Relaxed structures from a DFT study of ClF3 adsorbed on bare Pd(111)

They can include metastable forms and reference structures, such as a clean host or a free molecule. Learned potentials proposed many of the starting structures, and made any amorphous part.

A slab (ClF3Pd64), relaxed in r2SCAN+rVV10 with the first 32 atoms held:
68
Lattice="11.0037 0 0 -5.5019 9.5295 0 0 0 28" pbc="T T F"
Pd 0 1.589 5
Pd 2.751 1.589 5
Pd 5.503 1.589 5
Pd 8.254 1.589 5
Pd -1.375 3.971 5
Pd 1.375 3.971 5
Pd 4.127 3.971 5
Pd 6.878 3.971 5
Pd -2.751 6.354 5
Pd 0 6.354 5
Pd 2.751 6.354 5
Pd 5.503 6.354 5
Pd -4.127 8.736 5
Pd -1.375 8.736 5
Pd 1.375 8.736 5
Pd 4.127 8.736 5
Pd 1.375 0.794 7.246
Pd 4.127 0.794 7.246
Pd 6.878 0.794 7.246
Pd 9.629 0.794 7.246
Pd 0 3.177 7.246
Pd 2.751 3.177 7.246
Pd 5.503 3.177 7.246
Pd 8.254 3.177 7.246
Pd -1.375 5.559 7.246
Pd 1.375 5.559 7.246
Pd 4.127 5.559 7.246
Pd 6.878 5.559 7.246
Pd -2.751 7.942 7.246
Pd 0 7.942 7.246
Pd 2.751 7.942 7.246
Pd 5.503 7.942 7.246
Pd -1.369 2.383 9.469
Pd 1.388 2.377 9.468
Pd 4.135 2.386 9.5
Pd 6.883 2.376 9.47
Pd -2.742 4.766 9.472
Pd 0.008 4.766 9.472
Pd 2.761 4.76 9.465
Pd 5.511 4.761 9.463
Pd -1.365 7.146 9.475
Pd 1.397 7.141 9.511
Pd 4.135 7.148 9.474
Pd 6.878 7.141 9.514
Pd -5.491 9.526 9.472
Pd -2.757 9.51 9.513
Pd 0.009 9.52 9.483
Pd 2.758 9.525 9.485
Pd 0.024 1.615 11.712
Pd 2.781 1.568 11.736
Pd 5.538 1.558 11.742
Pd 8.265 1.608 11.725
Pd 4.147 3.881 11.719
Pd -1.354 3.97 11.733
Pd 1.378 3.953 11.712
Pd 6.918 3.953 11.717
Pd -2.695 6.343 11.739
Pd -0.006 6.347 11.743
Pd 5.591 6.349 11.706
Pd 2.699 6.356 11.712
Pd 4.147 8.753 11.706
Pd -1.334 8.727 11.751
Pd 1.381 8.747 11.777
Pd -4.073 8.76 11.787
F 4.152 5.516 13.186
F -4.673 8.698 13.805
Cl 4.3 8.784 14.042
F 2.546 8.865 14.271

A slab (ClF3Pd64), relaxed in r2SCAN+rVV10 with the first 32 atoms held:
68
Lattice="11.0037 0 0 -5.5019 9.5295 0 0 0 28" pbc="T T F"
Pd 0 1.589 5
Pd 2.751 1.589 5
Pd 5.503 1.589 5
Pd 8.254 1.589 5
Pd -1.375 3.971 5
Pd 1.375 3.971 5
Pd 4.127 3.971 5
Pd 6.878 3.971 5
Pd -2.751 6.354 5
Pd 0 6.354 5
Pd 2.751 6.354 5
Pd 5.503 6.354 5
Pd -4.127 8.736 5
Pd -1.375 8.736 5
Pd 1.375 8.736 5
Pd 4.127 8.736 5
Pd 1.375 0.794 7.246
Pd 4.127 0.794 7.246
Pd 6.878 0.794 7.246
Pd 9.629 0.794 7.246
Pd 0 3.177 7.246
Pd 2.751 3.177 7.246
Pd 5.503 3.177 7.246
Pd 8.254 3.177 7.246
Pd -1.375 5.559 7.246
Pd 1.375 5.559 7.246
Pd 4.127 5.559 7.246
Pd 6.878 5.559 7.246
Pd -2.751 7.942 7.246
Pd 0 7.942 7.246
Pd 2.751 7.942 7.246
Pd 5.503 7.942 7.246
Pd 0.007 0.004 9.501
Pd 5.508 0.001 9.469
Pd -1.367 2.378 9.466
Pd 1.383 2.379 9.463
Pd 4.134 2.384 9.472
Pd 6.884 2.384 9.471
Pd -2.731 4.759 9.511
Pd 0.008 4.766 9.474
Pd 2.75 4.759 9.514
Pd 5.512 4.764 9.475
Pd -4.119 7.138 9.483
Pd -1.37 7.143 9.485
Pd 1.385 7.144 9.471
Pd 4.119 7.128 9.513
Pd -2.747 9.524 9.47
Pd 2.763 9.524 9.468
Pd 0.018 1.499 11.719
Pd 2.79 1.572 11.717
Pd 5.521 1.589 11.732
Pd 8.253 1.572 11.712
Pd -1.429 3.975 11.713
Pd 1.462 3.967 11.707
Pd 4.18 3.961 11.739
Pd 6.869 3.965 11.742
Pd 0.019 6.372 11.706
Pd -4.092 8.705 11.742
Pd 4.154 8.716 11.736
Pd -1.366 8.756 11.725
Pd 1.397 8.762 11.712
Pd 5.542 6.345 11.751
Pd -2.747 6.365 11.777
Pd 2.801 6.378 11.787
F 0.025 3.131 13.187
F 2.2 6.309 13.806
Cl 0.169 6.396 14.041
F -1.584 6.479 14.267

A slab (ClF3Pd64), relaxed in r2SCAN+rVV10 with the first 32 atoms held:
68
Lattice="11.0037 0 0 -5.5019 9.5295 0 0 0 28" pbc="T T F"
Pd 0 1.589 5
Pd 2.751 1.589 5
Pd 5.503 1.589 5
Pd 8.254 1.589 5
Pd -1.375 3.971 5
Pd 1.375 3.971 5
Pd 4.127 3.971 5
Pd 6.878 3.971 5
Pd -2.751 6.354 5
Pd 0 6.354 5
Pd 2.751 6.354 5
Pd 5.503 6.354 5
Pd -4.127 8.736 5
Pd -1.375 8.736 5
Pd 1.375 8.736 5
Pd 4.127 8.736 5
Pd 1.375 0.794 7.246
Pd 4.127 0.794 7.246
Pd 6.878 0.794 7.246
Pd 9.629 0.794 7.246
Pd 0 3.177 7.246
Pd 2.751 3.177 7.246
Pd 5.503 3.177 7.246
Pd 8.254 3.177 7.246
Pd -1.375 5.559 7.246
Pd 1.375 5.559 7.246
Pd 4.127 5.559 7.246
Pd 6.878 5.559 7.246
Pd -2.751 7.942 7.246
Pd 0 7.942 7.246
Pd 2.751 7.942 7.246
Pd 5.503 7.942 7.246
Pd 1.394 2.384 9.548
Pd 4.136 2.377 9.454
Pd 6.864 2.366 9.504
Pd 9.628 2.378 9.465
Pd -2.754 4.774 9.498
Pd -0.002 4.756 9.459
Pd 2.751 4.76 9.457
Pd 5.513 4.784 9.504
Pd -4.123 7.149 9.471
Pd -1.363 7.135 9.485
Pd 4.12 7.142 9.482
Pd 1.377 7.15 9.459
Pd -5.479 9.525 9.492
Pd -2.746 9.527 9.467
Pd -0.003 9.519 9.485
Pd 2.783 9.523 9.504
Pd -0.05 1.586 11.741
Pd 2.727 1.638 11.738
Pd 5.559 1.641 11.746
Pd 8.255 1.604 11.745
Pd -1.384 3.93 11.725
Pd 1.335 3.925 11.73
Pd 6.898 3.946 11.745
Pd 4.12 3.954 11.693
Pd -2.773 6.264 11.737
Pd 5.484 6.279 11.734
Pd -0.038 6.365 11.695
Pd 2.776 6.369 11.69
Pd -1.318 8.744 11.704
Pd -4.156 8.797 11.71
Pd 1.379 8.763 11.716
Pd 4.064 8.769 11.743
F 1.377 5.489 13.225
F 4.133 1.382 13.313
F 5.008 7.67 13.299
Cl -2.728 7.875 13.487

A slab (ClF3Pd64), relaxed in r2SCAN+rVV10 with the first 32 atoms held:
68
Lattice="11.0037 0 0 -5.5019 9.5295 0 0 0 28" pbc="T T F"
Pd 0 1.589 5
Pd 2.751 1.589 5
Pd 5.503 1.589 5
Pd 8.254 1.589 5
Pd -1.375 3.971 5
Pd 1.375 3.971 5
Pd 4.127 3.971 5
Pd 6.878 3.971 5
Pd -2.751 6.354 5
Pd 0 6.354 5
Pd 2.751 6.354 5
Pd 5.503 6.354 5
Pd -4.127 8.736 5
Pd -1.375 8.736 5
Pd 1.375 8.736 5
Pd 4.127 8.736 5
Pd 1.375 0.794 7.246
Pd 4.127 0.794 7.246
Pd 6.878 0.794 7.246
Pd 9.629 0.794 7.246
Pd 0 3.177 7.246
Pd 2.751 3.177 7.246
Pd 5.503 3.177 7.246
Pd 8.254 3.177 7.246
Pd -1.375 5.559 7.246
Pd 1.375 5.559 7.246
Pd 4.127 5.559 7.246
Pd 6.878 5.559 7.246
Pd -2.751 7.942 7.246
Pd 0 7.942 7.246
Pd 2.751 7.942 7.246
Pd 5.503 7.942 7.246
Pd 5.518 0.001 9.548
Pd -1.366 2.401 9.505
Pd 1.37 2.391 9.497
Pd 4.123 2.372 9.457
Pd 6.876 2.377 9.457
Pd 0.001 4.766 9.472
Pd 2.762 4.752 9.486
Pd 5.502 4.767 9.458
Pd 8.245 4.759 9.481
Pd -4.096 7.14 9.504
Pd -1.355 7.142 9.492
Pd 1.377 7.143 9.467
Pd 4.121 7.136 9.483
Pd -2.753 9.524 9.465
Pd 2.758 9.523 9.455
Pd 5.486 9.512 9.505
Pd 2.739 1.546 11.724
Pd 5.458 1.54 11.731
Pd 0.016 1.562 11.746
Pd 8.242 1.57 11.693
Pd -1.4 3.895 11.735
Pd 1.348 3.88 11.738
Pd 4.083 3.98 11.694
Pd 6.896 3.984 11.69
Pd -2.818 6.384 11.743
Pd -0.034 6.41 11.711
Pd 2.805 6.36 11.702
Pd 5.502 6.379 11.714
Pd -4.127 8.75 11.745
Pd -1.429 8.731 11.741
Pd 1.346 8.782 11.739
Pd 4.181 8.787 11.744
F 5.478 3.108 13.223
F -1.886 5.28 13.302
F 2.763 8.521 13.313
Cl 1.4 5.49 13.488

A slab (ClF3Pd64), relaxed in rev-vdW-DF2 with the first 32 atoms held:
68
Lattice="11.0752 0 0 -5.5376 9.5914 0 0 0 28.182" pbc="T T F"
Pd 0 1.599 5.033
Pd 2.769 1.599 5.033
Pd 5.539 1.599 5.033
Pd 8.308 1.599 5.033
Pd -1.384 3.997 5.033
Pd 1.384 3.997 5.033
Pd 4.154 3.997 5.033
Pd 6.923 3.997 5.033
Pd -2.769 6.395 5.033
Pd 0 6.395 5.033
Pd 2.769 6.395 5.033
Pd 5.539 6.395 5.033
Pd -4.154 8.793 5.033
Pd -1.384 8.793 5.033
Pd 1.384 8.793 5.033
Pd 4.154 8.793 5.033
Pd 1.384 0.799 7.293
Pd 4.154 0.799 7.293
Pd 6.923 0.799 7.293
Pd 9.692 0.799 7.293
Pd 0 3.198 7.293
Pd 2.769 3.198 7.293
Pd 5.539 3.198 7.293
Pd 8.308 3.198 7.293
Pd -1.384 5.595 7.293
Pd 1.384 5.595 7.293
Pd 4.154 5.595 7.293
Pd 6.923 5.595 7.293
Pd -2.769 7.994 7.293
Pd 0 7.994 7.293
Pd 2.769 7.994 7.293
Pd 5.539 7.994 7.293
Pd 0.007 -0.001 9.522
Pd -1.374 2.389 9.523
Pd 4.16 2.391 9.519
Pd -2.761 4.79 9.531
Pd 0.013 4.801 9.542
Pd 2.776 4.791 9.521
Pd 5.549 4.794 9.532
Pd -4.148 7.191 9.53
Pd -1.388 7.179 9.545
Pd 1.397 7.187 9.521
Pd -2.743 9.585 9.548
Pd 0.009 9.589 9.516
Pd 1.379 2.404 9.59
Pd 6.947 2.406 9.57
Pd 4.164 7.19 9.624
Pd 2.765 9.578 9.555
Pd 0.074 1.612 11.809
Pd 2.813 1.585 11.814
Pd 5.542 1.587 11.783
Pd 8.306 1.619 11.797
Pd 1.436 3.931 11.822
Pd 6.937 3.93 11.826
Pd -1.352 3.967 11.768
Pd 4.186 3.956 11.77
Pd 0.006 6.348 11.761
Pd -2.698 6.41 11.801
Pd 2.833 6.378 11.814
Pd 5.548 6.401 11.833
Pd -4.129 8.804 11.775
Pd -1.401 8.833 11.789
Pd 1.447 8.816 11.774
Pd 4.194 8.752 11.816
F 9.81 0.736 13.346
F 0.068 8.089 13.314
F 1.851 5.326 13.405
Cl 6.964 5.58 13.611

A slab (ClF3Pd64), relaxed in vdW-DF2 with the first 32 atoms held:
68
Lattice="11.5682 0 0 -5.7841 10.0183 0 0 0 29.4364" pbc="T T F"
Pd 0 1.671 5.257
Pd 2.892 1.671 5.257
Pd 5.785 1.671 5.257
Pd 8.677 1.671 5.257
Pd -1.446 4.175 5.257
Pd 1.445 4.175 5.257
Pd 4.339 4.175 5.257
Pd 7.231 4.175 5.257
Pd -2.892 6.68 5.257
Pd 0 6.68 5.257
Pd 2.892 6.68 5.257
Pd 5.785 6.68 5.257
Pd -4.339 9.184 5.257
Pd -1.446 9.184 5.257
Pd 1.445 9.184 5.257
Pd 4.339 9.184 5.257
Pd 1.445 0.835 7.618
Pd 4.339 0.835 7.618
Pd 7.231 0.835 7.618
Pd 10.123 0.835 7.618
Pd 0 3.34 7.618
Pd 2.892 3.34 7.618
Pd 5.785 3.34 7.618
Pd 8.677 3.34 7.618
Pd -1.446 5.844 7.618
Pd 1.445 5.844 7.618
Pd 4.339 5.844 7.618
Pd 7.231 5.844 7.618
Pd -2.892 8.349 7.618
Pd 0 8.349 7.618
Pd 2.892 8.349 7.618
Pd 5.785 8.349 7.618
Pd 0.005 0 9.939
Pd -1.436 2.493 9.937
Pd 4.343 2.501 9.936
Pd 2.896 5.011 9.937
Pd 1.454 7.508 9.944
Pd 0.008 10.015 9.935
Pd 1.442 2.509 10.016
Pd 7.259 2.515 10.005
Pd -2.892 5.009 9.952
Pd 0.011 5.012 9.953
Pd 5.794 5.01 9.951
Pd -4.333 7.512 9.95
Pd -1.444 7.495 9.985
Pd -2.862 10.01 9.979
Pd 2.89 10.004 9.985
Pd 4.352 7.51 10.058
Pd 0.096 1.699 12.33
Pd 2.932 1.671 12.346
Pd 5.768 1.673 12.3
Pd 8.645 1.725 12.325
Pd -1.426 4.143 12.271
Pd 1.495 4.082 12.329
Pd 4.358 4.143 12.284
Pd -0.037 6.619 12.289
Pd -2.824 6.716 12.327
Pd 2.974 6.69 12.329
Pd 4.382 9.127 12.344
Pd -4.33 9.21 12.292
Pd 1.529 9.239 12.286
Pd -1.506 9.259 12.321
Pd 7.226 4.106 12.357
Pd 5.782 6.696 12.367
F 10.175 0.829 13.826
F 1.698 5.702 13.845
F 0.028 8.591 13.807
Cl 7.257 5.845 14.217
